First-principles data

We ran DFT (PBE) on PdAu (space group No. 166) (+2.25% (0001) biaxial strain, out-of-plane dimension fixed) and found that its density of electronic states g(E) within roughly 0.2 eV on either side of the Fermi level is 0.657 states/eV per atom and its mean Fermi speed is 4.944 10⁵ m/s.
When Ni3Fe (space group No. 187) is calculated with DFT (PBE), the density of electronic states g(E) within roughly 0.2 eV on either side of the Fermi level is 1.195 states/eV per atom, the mean Fermi speed is 2.497 10⁵ m/s, the spin polarisation near the Fermi level is -69.56 %, the largest on-site spin moment is 2.484 Bohr magnetons, the orientationally averaged unscreened plasma frequency is 5.592 eV and the basal-plane Drude plasma energy ħω_p is 5.967 eV. In experiments on Fe0.25Ni0.75 (Pm-3m), the ordered moment is 3.1 μB (single crystal, for Fe, 300 K, atomically ordered, neutron scattering).